Computed values

| Formula | Symmetry | Case | Functional | Remark | Result |
|---|---|---|---|---|---|
| the reaction Ru(cymene)* + O* → Ru* + cyclo[C(CH(CH3)2)CH(O)CHC(CH3)CHCH]* on Ru(0001) | - | cymene: p-cymene | rev-vdW-DF2 | this method puts whole depositions too far uphill | reaction energy E_rxn, non-interacting separate adsorbates 1.14 eV |
| Al at the Σ3 (112)[1-10] symmetric tilt grain boundary (coherent twin) in bcc Mo | - | substituting for Mo, 1.37 solute atoms per nm² | LAK + Landauer transport | the same calculation in r2SCAN missed its lab check on pure metals' clean boundaries; the solute hardly binds there; the solute's site lies off the boundary plane; may not be converged | ΔRA relative to the clean boundary 0.103 fΩ m²; ASR (area-specific resistance) 0.779 fΩ m²; mean electron reflectivity 47.3 %; Landauer G/A 0.6075 ×10¹⁵ S/m² |
| silicon | - | Al-vacancy complex (AlSi–VSi), charge -2, spin 1/2, about C2h symmetry, nucleus: Si with 3 Si at 2.35 to 2.41 Å and 1 Al at 2.70 Å, 3.62 Å from the atom with the most spin, mean of 2 alike | PBEsol on HSE06 geometries | rough, as it's sensitive to the k-mesh; the isotropic part lacks core polarization | Fermi-contact hyperfine coupling a for silicon-29 8.24 MHz; anisotropic HF interaction constant b for ²⁹Si (defined by A∥ = a + 2b) -0.01 MHz |
| InGaZnO4 with an amorphous structure | - | O atom (bonded to 1 In, 1 Ga and 1 Zn at 1.83 to 2.18 Å), defect-free quenched configuration #1 | LAK on r2SCAN geometries | such values missed their lab check; a learned potential made the glass | C_Q(¹⁷O) 2.60 MHz |
| two-atom system of uncharged Xe and W in free space | - | lowest state found, V(r)/(Z_1Z_2e²/4πε_0r) | scalar-relativistic r2SCAN | not checked against measurements; lacks spin-orbit coupling, which matters here | screening function Φ(R = 1.2 Å) 0.00294; screening function Φ(R = 1.3 Å) 0.00218; screening function Φ(R = 1.4 Å) 0.00160; screening function Φ(R = 1.5 Å) 0.00117; screening function Φ(R = 1.6 Å) 0.000846; screening function Φ(R = 1.8 Å) 0.000441 |
| amorphous SiO2 with a surface OH concentration of 4.1 per nm² | - | reaction O-H* + O-AlEt2* → (O)2AlEt* + C2H6 (later ligand exchange; following O-H* + AlEt3 → O-AlEt2* + C2H6; the grafted Al is bonded to one O and one OH of the surface), lateral cell area of 1.45 nm² | transition-state theory on ωB97M-V//r2SCAN+rVV10 | r2SCAN+rVV10 missed its lab check on barriers; a higher saddle may lie on the way; one patch of a glass that a learned potential made | log₁₀ of the first-order rate constant for barrier crossing at 100 °C, in s⁻¹ 4.8; log₁₀ of the first-order rate constant for barrier crossing at 200 °C, in s⁻¹ 6.4; log₁₀ of the first-order rate constant for barrier crossing at 300 °C, in s⁻¹ 7.4; log₁₀ of the first-order rate constant for barrier crossing at 400 °C, in s⁻¹ 8.1 |
| bare RuAl(110) | - | C atom (in C2CoNO3; bonded to O and Co) of reacted Co(CO)3(NO) (split into C2CoNO3 (on Al and Ru) and CO (on Ru)), coverage 1.00 per nm² | RPBE ΔSCF on r2SCAN+rVV10 geometries | its lab check passed, but had no case like this; other products may be lower | C 1s XPS peak position on a Fermi-referenced binding-energy scale calibrated with one measured line 285.60 eV |
| reaction Al(CH3CH(CH3)O)(CH3)* → Al(CH3CH(CH3)O)* + CH3* on Al-terminated γ-TiAl(110) | - | - | optB88-vdW//rev-vdW-DF2 | the same calculation in rev-vdW-DF2 missed its lab check | barrier height from the adsorbed reactant to the transition state 0.97 eV |
| zinc-blende SiGe | F-43m | interstitial Fe (Fe_i), an ordered alloy, charge 0, spin 1, about Td symmetry, nucleus: Si with 4 Ge at 2.40 Å, 8.2 Å from the atom with the most spin, mean of 24 alike | r2SCAN on HSE06 geometries | - | net spin within the atom's Voronoi cell -0.001 electrons |
| free-standing (101) slab of nonpolar orthorhombic (Pbcn) HfO2 with 8 cation layers | - | 3 adsorbed H2O per face per 41 Å² surface unit cell, indices based on a 4.9 × 5.7 × 5.2 Å unit cell | r2SCAN+rVV10 | not checked against measurements | mean effective coordination number CN_eff for cation plane 1 from the top surface and its counterpart from the bottom surface 5.6; mean effective coordination number CN_eff for cation plane 2 from the top surface and its counterpart from the bottom surface 5.9; mean effective coordination number CN_eff for cation plane 3 from the top surface and its counterpart from the bottom surface 5.9; mean effective coordination number CN_eff for cation plane 4 from the top surface and its counterpart from the bottom surface 5.9 |
| rs-GaN with 33.3 cation% Mg and 16.7 cation% Nb | - | stress-free, Ga24Mg16Nb8N48 SQS supercell, one configuration | r2SCAN+rVV10 | - | effective coordination number around Ga 5.6; mean bond length at Ga sites 2.112 Å; effective coordination number around Nb 5.4; mean bond length at Nb sites 2.075 Å; effective coordination number around Mg 5.9; mean bond length at Mg sites 2.193 Å |
| cubic diamond (carbon) | - | substitutional S (SC) | HSE06 | - | nearest-neighbour S–C distance, charge state +2 1.70 Å; S off-site displacement, q = +2 0.00 Å; nearest-neighbour S–C distance, charge state +1 1.70 Å; S off-site displacement, q = +1 0.09 Å; nearest-neighbour S–C distance, charge state 0 1.71 Å; S off-site displacement, q = 0 0.22 Å |
| B at a subsurface interstitial site of Pt(111) | - | B areal density 2.1 nm⁻², energetically preferred site between 2.15 and 4.3 Å deep | r2SCAN+rVV10 on rescaled rev-vdW-DF2 geometries | the same calculation in rev-vdW-DF2 missed its lab check on pure metals | B absorption energy E_abs referenced to gas-phase BH3 − 3/2 H2 (negative values are exothermic) -1.40 eV; energy relative to adsorbed B 0.30 eV |
| the reaction SiHCl2* → SiHCl* + Cl* on Rh(211) | - | - | harmonic transition-state theory on RPBE//rev-vdW-DF2 | - | decadic logarithm of the forward rate coefficient in s⁻¹ at 200 °C 12.2; decadic logarithm of the forward rate coefficient in s⁻¹ at 300 °C 12.2; decadic logarithm of the forward rate coefficient in s⁻¹ at 400 °C 12.2; log10(k_rev/s⁻¹) at 300 °C, per site at unit coverages 5.3 |
| HCl on hydroxylated β-Ga2O3(010) with 5.8 μ1-OH and 5.8 bridging OH per nm² | - | associative (non-dissociative) adsorption at 0.73 nm⁻² | RPBE-D3//r2SCAN+rVV10 | not checked against measurements; at best metastable, as a reacted form is lower in r2SCAN+rVV10 | adsorption energy, defined as E(adsorbate/surface) − E(surface) − E(free adsorbate) -0.48 eV |
| second transition state in the aqueous cleavage of the Hf-O bond of Hf(OH)3-OTi(OH)3 (a cluster model of doped or mixed HfO2) by HF | - | 3 further explicit waters, etchant at 1 mol/L, a path on which the metal first binds the new group; at this point: H transfer | B3LYP-D4/C-PCM | - | internuclear distance of the scissile Hf–O bond to the leaving group 2.102 Å; magnitude of the imaginary vibrational frequency 667 cm^-1 |
| InCl3 on hydroxyl-covered wurtzite ZnO(0001), bridging OH density 5.6 nm⁻² | - | associative (non-dissociative) adsorption at 0.92 nm⁻² | r2SCAN+rVV10 | the slab has an unscreened polarization field; a bond of the surface opens | net atoms-in-molecules (Bader) charge on the adsorbate -0.06 e; change in vacuum level on adsorption 2.76 eV |
| hydrogenated amorphous silicon nitride (SiN:H) with 20% H (modelled as Si44N62H26) | - | one H2 molecule, at one cell's lowest site, centred 2.17 Å from the nearest atom of the undisturbed glass, closest contact H to H 2.12 Å | PBE0-D3(BJ) on r2SCAN+rVV10 geometries | not checked against measurements; the glass is a bond-switching model | E_sol (vs. free gas, < 0 if bound) -0.12 eV |
| vanadium aluminum carbide | P63/mmc | H at a vacancy trap on the C sublattice | PBEsol on rescaled r2SCAN geometries | not checked against measurements | log10 of the vacancy-to-host-atom ratio at which half of the hydrogen is trapped at 100 °C -16.6; log10 of the vacancy-to-host-atom ratio at which half of the hydrogen is trapped at 400 °C -9.3; log10 of the vacancy-to-host-atom ratio at which half of the hydrogen is trapped at 800 °C -5.9 |
| Cu(100), with half a layer of Cl in fourfold hollows (c(2×2)) | - | reaction H2 → H* + H* (on the surface's metal atoms), surface cell area 1.01 nm², p = 10 Pa | transition-state theory on r2SCAN+rVV10 | this method missed its lab check on barriers; with estimated vibrations | log10 of the frequency factor for reaction of the adsorbed molecule in s⁻¹ at 250 °C 9.2; log10[k(250 °C)/s⁻¹] for the adsorbed precursor state reacting -5.3 |
| the aqueous equilibrium C6H14NO4⁺ ⇌ C6H13NO4 + H⁺ | - | ligand, in any protonation state: bicinate | DLPNO-CCSD(T)/CBS//B3LYP-D4 plus ωB97M-V/SMD solvation with no outer waters and a literature proton hydration energy | the same calculation in ωB97M-V/SMD missed its lab check; the method's mean absolute error on like measurements is 3.2 log units | ionisation constant pKa at 25 °C 0.9 |
| H at an O vacancy site in amorphous Ga Zn oxide with Ga and Zn in the atomic ratio 1:5 | - | - | HSE06 | a learned potential made the glass; not checked against measurements | standard deviation over vacancy sites of the energy change per H on trapping H from H2 gas, charge 0 for the empty and +1 for the filled vacancy, Fermi level at the conduction band minimum (CBM) 0.28 eV; standard deviation over vacancy sites of the energy change per H on trapping H from H2 gas, charge +2 for the empty and +1 for the filled vacancy, Fermi level at the conduction band minimum (CBM) 0.51 eV |
| beta-silicon nitride | P63/m | Re at the Si position (ReSi) | HSE06 | spin-orbit coupling matters here, and is left out; less sure for a partly filled d or f shell; the host's gap may be too narrow | charge-state transition level (2+/+) referenced to the VBM 0.78 eV; charge-state transition level (2+/+) under the CBM 4.99 eV; charge-state transition level (+/0) referenced to the VBM 2.16 eV; charge-state transition level (+/0) under the CBM 3.60 eV; charge-state transition level (0/-) referenced to the VBM 3.47 eV; charge-state transition level (0/-) under the CBM 2.30 eV |
| oxygen vacancy in amorphous In–Ga–Zn–O (In:Ga:Zn = 2:3:1) | - | average of all samples | HSE06 + transition-state theory with r2SCAN prefactors | a learned potential made the glass; not checked against measurements | E_a(D) of the defect (q = +2, 100–400 °C) 1.52 eV |
| two-atom system of uncharged N and Pt in free space | - | lowest state identified, atoms colliding head-on, vs. initial relative kinetic energy | scalar-relativistic LDA | not checked against measurements; lacks spin-orbit coupling, which matters here | internuclear separation at closest approach for E = 1 eV 1.304 Å; internuclear separation at closest approach for E = 3 eV 1.269 Å; internuclear separation at closest approach for E = 10 eV 1.184 Å; internuclear separation at closest approach for E = 30 eV 1.050 Å; internuclear separation at closest approach for E = 100 eV 0.856 Å |
| zinc-blende GaAs | F-43m | Li on Ga's site, in the growth that favours it most, with chemical potentials relative to the elements of -1.15 eV for Li and -0.89 eV for Ga | r2SCAN with HSE06 band edges + a hydrogenic model with r2SCAN's band mass | not checked against measurements | E_form at the VBM (q = 0) 2.22 eV; E_form at the VBM (q = -1) 2.25 eV |
| Y-doped wurtzite Al0.75Sc0.25N with Y on 8.33% of cation sites | - | (0001) film, in-plane biaxial strain +1%, a single quasi-random Al32Sc12Y4N48 configuration | r2SCAN+rVV10 | - | (Z*_11 + Z*_22)/2 of N, mean, with axis 3 along c -2.77 e; Z*_33(N), mean, with axis 3 along c -2.95 e |
| reaction Al(acac)(CH3)2* → Al(acac)(CH3)* + CH3* on Al/Sc-terminated Al3Sc(111) | - | acac: acetylacetonate | harmonic transition-state theory on r2SCAN+rVV10//rev-vdW-DF2 | the same calculation in rev-vdW-DF2 missed its lab check on barriers | decadic logarithm of the forward rate coefficient in s⁻¹ at 200 °C 3.2; decadic logarithm of the forward rate coefficient in s⁻¹ at 300 °C 5.1; decadic logarithm of the forward rate coefficient in s⁻¹ at 400 °C 6.4; log10(k_rev/s⁻¹) at 300 °C, per site at unit coverages 4.3; log10 of the reactive sticking probability at 300 °C -1.1 |
| parallel bilayer of SnS2 on GaSe midway between AbbA BcA and AbbA CaB stacking | - | stacking written from the bottom layer up, anion sites capitalized, lattice mismatch fully accommodated by strain | rev-vdW-DF2 | not checked against measurements | dipole potential step (upper vacuum relative to lower vacuum) -112.0 mV |
| 4H-silicon carbide | P63mc | P-vacancy pair (PC–VSi), on the hexagonal site of C and the quasi-cubic site of Si, magnetic moment 1 μB at charge -2 and 0 μB at charge -3, metastable configuration at charge -3 | DD-r2SCAN | the same atoms are lower as another defect; such values missed their lab check | vertical emission energy for recombination of a conduction band electron with the defect in charge state -2 0.20 eV; vertical optical ionization energy, electron to the conduction band, initial charge state -3 0.87 eV; vertical photoluminescence energy for hole capture at charge -3 2.63 eV; vertical valence-band-to-defect transition energy, initial charge -2 3.30 eV |
| amorphous In-Ga-Zn-O (In:Ga:Zn = 1:3:6) | - | O atom (neighbours Zn at 1.86 Å (which has 3 O), Zn at 2.00 Å (4 O), Zn at 2.03 Å (4 O), In at 2.17 Å (5 O); 2.91 Å from the defect) at an O vacancy holding one H (charge +1; as H on metal; the missing O was bonded to 1 In and 2 Zn; nearest metals Zn at 1.9 Å, In at 2.1 Å, Zn at 2.4 Å, Zn at 3.0 Å and Zn at 3.0 Å) | HSE06 ΔSCF on r2SCAN geometries | not checked against measurements; a learned potential made the glass; without the cell's charged background, about 0.2 eV higher per unit of positive charge | O 1s core-level binding energy shift relative to the O average in the defect-free film 0.61 eV |
| a 6-atom Mn cluster on monolayer WSe2 | - | unreacted with the surface | r2SCAN+rVV10 | this method missed its lab check; the program warned about an electronic state; the flat form isn't level | energy of the heaped or upright form less the flat-lying form -0.16 eV |